Computed values

r²SCAN+rVV10 gives a substrate-free HfO₂ film 5 cation layers thick, cut parallel to the (111) plane of the monoclinic P21/c crystal (-3% equibiaxial strain, adsorbate-free) (remark: not checked against measurements) an eff. coordination no., cation layer 1 from the surface, avg. of both faces of 5.6, an eff. coordination no., cation layer 2 from the surface, avg. of both faces of 6.6 and an eff. coordination no., cation layer 3 from the surface, avg. of both faces of 6.6.
r²SCAN+rVV10 predicts that a free-standing (001) slab of polar orthorhombic (Pca21) Hf₀.₅Zr₀.₅O₂ with 8 cation layers (c as the polar axis, Hf layers alternating with Zr layers, 26 Å² surface cell with 2 H₂O added to each side and 1 H⁺ removed from the positive side and placed on the negative side) (remark: not checked against measurements) has an effective coordination number (ECN) in cation layer 1, counting from the positively polarised face of 6.7, an effective coordination number (ECN) in cation layer 2, counting from the positively polarised face of 6.8, an effective coordination number (ECN) in cation layer 3, counting from the positively polarised face of 6.8, an effective coordination number (ECN) in cation layer 4, counting from the positively polarised face of 6.8, an effective coordination number (ECN) in cation layer 5, counting from the positively polarised face of 6.8 and an effective coordination number (ECN) in cation layer 6, counting from the positively polarised face of 6.8.
r²SCAN+rVV10 predicts that a slab model of the tetragonal ZrO₂ (101) surface (P42/nmc, free-standing, 3 cation layers) (H₂O adsorbed on both surfaces at 4 per 45 Å² each, indexed to lattice parameters 3.6, 3.6 and 5.2 Å) (remark: not checked against measurements) has an eff. coordination no., cation layer 1 from the surface, avg. of both faces of 6.0 and an eff. coordination no., cation layer 2 from the surface, avg. of both faces of 6.4.